Calculated properties

tetragonal MgBeSn2P4(101) surface (I-4) by r2SCAN+rVV10 => surface energy 0.92 J/m2
monoclinic Na3Cu2FeO6 (C2/m) by r2SCAN+U => shear modulus 79 GPa
tetragonal LaCo2Ge2(116) surface (I4/mmm) by r2SCAN => surface energy 1.26 J/m2
pyrite-type RhO2 by HSE06 => computed band gap 0.00 eV
rhombohedral Ti4NbC3N2 (R-3m) by r2SCAN => volume 10.1 Å³/atom
rhombohedral Sc5Ti3N8 (R-3m) by linear response in r2SCAN => electron-phonon coupling λ 0.38
LiScSiO4 (Pnma) by r2SCAN => density 3.20 g/cm³, energy above competing phases -14 meV/atom, cohesive energy 6.32 eV/atom
orthorhombic Hf4O(041) surface (Cmce) by r2SCAN => work function 3.90 eV
SrBeF4 (P21/c) by r2SCAN+rVV10 => formation energy -3.96 eV/atom
LaCuSb2 (P4/nmm) by linear response in r2SCAN => electron-phonon coupling λ in r2SCAN 0.58
monoclinic ZrTiC (C2/m) by r2SCAN, for the best-conducting or the mean polarisation (remark: above a zero of ε1 at 1.94 eV that is too damped to count) => energy of the lowest plasmon for the best-conducting or the mean polarisation 17.06 eV
cubic Rb3BiO3(110) surface (P213) by r2SCAN => surface energy 0.30 J/m2
tetragonal CaCrO4 (I41/amd), start: HSE06 by G0W0@HSE06 => least direct gap by G0W0 from HSE06 with spin-orbit coupling 5.22 eV, excess of the least direct gap over the band gap by G0W0 from HSE06 with spin-orbit coupling 0.00 eV
full-Heusler Co2FeAl by r2SCAN => volume 11.3 Å³/atom
Sc3SbTe2 (R-3m) by r2SCAN+rVV10 => bulk modulus 71 GPa
TaV2N3 (C2/m) by r2SCAN => volume 9.8 Å³/atom
monoclinic Cu2CdSnTe2S2 (C2), temperature: 300 by HSE06 => lattice thermal conductivity along c at 300 K by the Boltzmann equation in HSE06 3.98 W/(m K)
BaMg2Sb2 (P-3m1) by HSE06 => computed band gap 1.37 eV
rhombohedral VW7 (R-3m) by r2SCAN => formation energy -0.05 eV/atom
trigonal Sc2TeS2 (P-3m1) by HSE06+D3 => computed band gap 1.51 eV
tetragonal Ni5B3 (I4/mcm) by r2SCAN, from the optical spectrum => plasma energy of the free electrons 3.61 eV
orthorhombic K2Cu3GaSe4 (C222) by r2SCAN+rVV10 => formation energy -0.73 eV/atom
Ba4Zn3Ga5 (P-6m2) by r2SCAN => shear modulus 19 GPa, Young's modulus 50 GPa
Na2MnTeO6 (R3) by HSE06 => birefringence at 193 nm on HSE06's bands 0.162, refractive index at 193 nm on HSE06's bands 2.01